{"formula": "L12 PtCu3", "case": "(111) single crystal, transport along [10-1], fully diffuse surface scattering (p = 0)", "xc": "r2SCAN + a Boltzmann size-effect model", "remark": "not checked against measurements; its bulk resistivity comes from a calculation that missed its lab check", "square-wire resistivity at 295 K (5 nm wide) [μΩ cm]": 21.9, "square-wire resistivity at 295 K (10 nm wide) [μΩ cm]": 12.5, "square-wire resistivity at 295 K (20 nm wide) [μΩ cm]": 7.78}
{"formula": "amorphous SiO2 on amorphous InGaZnO4 (model 2)", "case": "O atom (bonded to 3 Si at 1.75 to 1.88 Å; 4.6 Å from the defect's centre; 4.8 Å into the amorphous SiO2 from the interface) at an O vacancy (charge +2; 4.4 Å into the amorphous SiO2 from the interface) in a stack", "xc": "r2SCAN ΔSCF on HSE06 geometries", "remark": "atoms' shifts narrowly missed their lab check; one small model of the interface; not converged with the cell's size; includes this model's interface dipole", "core-level O 1s binding-energy shift (relative to the mean line inside the amorphous InGaZnO4 without the defect) [eV]": 4.93}
{"formula": "electron-impact ion-pair formation from gas-phase AlBr3(C2H4) giving AlBr2(C2H4)⁺ and Br⁻", "xc": "CCSD(T)//ωB97X-D3(BJ)", "remark": "not checked against measurements", "thermochemical threshold energy at 0 K [eV]": 7.46}
{"formula": "gas-phase metathesis of AlCl3 with SiH3N(CH3)2 to form Al(N(CH3)2)Cl2 and SiH3Cl", "xc": "PBE0-D3(BJ)//ωB97X-D3(BJ)", "remark": "not checked against measurements", "reaction enthalpy at 298 K [kJ/mol]": 9.8}
{"formula": "bare W(110) slab", "case": "tetrakis(tert-butoxo)hafnium adsorbed on a full inhibitor layer of (dimethylamino)trimethylsilane (bound by SiMe3(NMe2) → SiC5H14N* + ½ H2; 2.0 per nm²), less one molecule per cell,, surface cell area 1.48 nm²", "xc": "transition-state theory on optB88-vdW//r2SCAN+rVV10", "remark": "not checked against measurements; with estimated vibrations", "Arrhenius activation energy of molecular desorption (250 °C) [eV]": 1.52, "log10 of the rate constant of molecular desorption in s⁻¹ (150 °C)": 2.7, "log10 of the rate constant of molecular desorption in s⁻¹ (250 °C)": 6.2, "log10 of the rate constant of molecular desorption in s⁻¹ (350 °C)": 8.5}
{"formula": "BaPdSn3", "sg": "I4mm", "case": "r2SCAN structure", "xc": "r2SCAN + Boltzmann transport with a constant mean free path", "remark": "not checked against measurements", "transverse orbital magnetoresistance Δρ/ρ (averaged over three axes, with field times mean free path at 100 T nm) [%]": 2.2, "transverse orbital magnetoresistance Δρ/ρ (averaged over three axes, with field times mean free path at 1000 T nm) [%]": 53, "longitudinal orbital magnetoresistance Δρ/ρ (averaged over three axes, with field times mean free path at 100 T nm) [%]": 1.3, "longitudinal orbital magnetoresistance Δρ/ρ (averaged over three axes, with field times mean free path at 1000 T nm) [%]": 21}
{"formula": "monoclinic HfO2(010) between TiN(001) electrodes", "case": "O atom (bonded to 3 Hf at 2.08 to 2.23 Å; 2.3 Å from the defect's centre; 3.6 Å into the monoclinic HfO2(010) from the electrode's outer plane) at H on O's site (1.8 Å into the monoclinic HfO2(010) from the electrode's outer plane) in a stack", "xc": "LAK ΔSCF on r2SCAN geometries", "remark": "atoms' shifts narrowly missed their lab check; one small model of the interface; the stack has a lower, rebuilt form", "core-level O 1s binding-energy shift (relative to the same atom without the defect) [eV]": 0.81}
{"formula": "the 180° domain wall on (010) in polar orthorhombic (Pca21) ZrO2", "case": "with the tetragonal pattern kept and the polar layers shifted by half a cell, at +1% biaxial strain across the polar axis", "xc": "LDA on r2SCAN+rVV10 geometries", "remark": "not checked against measurements", "wall energy [mJ/m²]": 279.7, "barrier for the whole wall to move one step (with oxygen staying in its cation tetrahedron) [mJ/m²]": 59.8}
{"formula": "dimerized silicon (100)-(2×1) with one Si–H bond per dimer atom", "case": "reaction Si-H* + GaEt3 → Si-GaEt2* + C2H6 (ligand exchange on a hydrogen-ended surface), cell area 1.18 nm²", "xc": "transition-state theory on rev-vdW-DF2//r2SCAN+rVV10", "remark": "not checked against measurements", "log10 of the rate constant of crossing the barrier in s⁻¹ (from the adsorbed state, 100 °C)": 0.9, "log10 of the rate constant of crossing the barrier in s⁻¹ (from the adsorbed state, 200 °C)": 3.4, "log10 of the rate constant of crossing the barrier in s⁻¹ (from the adsorbed state, 300 °C)": 5.0, "log10 of the rate constant of crossing the barrier in s⁻¹ (from the adsorbed state, 400 °C)": 6.2}
{"formula": "adsorbed MoOF3 on Mo(321)", "xc": "rev-vdW-DF2", "remark": "this method missed its lab check on binding energies", "harmonic free energy of adsorption at 10 Pa (200 °C) [eV]": -3.76, "harmonic free energy of adsorption at 10 Pa (300 °C) [eV]": -3.44, "harmonic free energy of adsorption at 10 Pa (400 °C) [eV]": -3.13}
{"formula": "electron-impact ion-pair formation from gas-phase Te(CF3)Cl giving Te(CF3)⁺ and Cl⁻", "xc": "ωB97M-V//ωB97X-D3(BJ)", "remark": "not checked against measurements", "thermochemical threshold energy at 0 K [eV]": 8.23}
{"formula": "amorphous ternary oxide containing gallium and zinc in a mole ratio of 5 to 1", "case": "Ga atom (neighbours O at 1.83, 1.84, 1.86 and 1.88 Å; nearest metal Zn at 2.93 Å; 4.13 Å from the defect) at an O vacancy (charge +1; the missing O was bonded to 2 Ga and 1 Zn; nearest metals Ga at 1.6 Å, Zn at 2.0 Å, Ga at 2.5 Å, Ga at 2.8 Å and Ga at 3.2 Å)", "xc": "HSE06 on r2SCAN geometries", "remark": "not checked against measurements; a learned potential made the glass; this method's Ga and In couplings were 30 to 70% too small in two measured radicals; the isotropic part lacks core polarization; this form is never the stable one in HSE06", "isotropic ⁶⁹Ga hyperfine coupling [MHz]": 55.8, "principal ⁶⁹Ga hyperfine value (smallest in size) [MHz]": 53.4, "principal ⁶⁹Ga hyperfine value (middle in size) [MHz]": 54.0, "principal ⁶⁹Ga hyperfine value (largest in size) [MHz]": 60.1}
{"formula": "electron-impact ion-pair formation from gas-phase SeO2Br2 giving SeOBr2⁺ and O⁻", "xc": "B2GP-PLYP-D3(BJ)//ωB97X-D3(BJ)", "remark": "not checked against measurements", "thermochemical threshold energy at 0 K [eV]": 11.41}
{"formula": "corundum (aluminum oxide)", "case": "N-N pair (N_O–N_O), charge +2, spin 1, about C1 symmetry, nucleus: Al with 5 O at 1.84 to 1.97 Å and 1 N at 2.05 Å, 2.05 Å from the atom with the most spin", "xc": "DD-PBE0 on HSE06 geometries", "quadrupole coupling eQVzz/h of ²⁷Al [MHz]": 4.41, "net spin on the atom (in its Voronoi cell) [electrons]": 0.033}
{"formula": "a 5-atom Rh cluster on α-cristobalite SiO2(101) with 4.9 single silanols per nm²", "case": "lowest form found, unreacted with the surface", "xc": "rev-vdW-DF2", "remark": "the same calculation in r2SCAN+rVV10 missed its lab check; may include a change of the surface itself; rests on an intact structure that is metastable against reacting with the surface; a cluster changed between flat and heaped in this method", "binding energy per atom against isolated adatoms (positive if bound) [eV]": 1.93, "energy to detach one atom as an isolated adatom [eV]": 2.68, "energy per atom relative to the bulk metal [eV]": 2.75, "binding energy per atom against free atoms (positive if bound) [eV]": 3.36, "energy to split into adsorbed clusters of 3 and 2 atoms [eV]": 3.85}
{"formula": "gas-phase reaction SnH3Cl → SnH2 + HCl", "xc": "ωB97M(2)//PBE0-D3(BJ)", "remark": "not checked against measurements", "reaction enthalpy at 298 K [kJ/mol]": 163.8}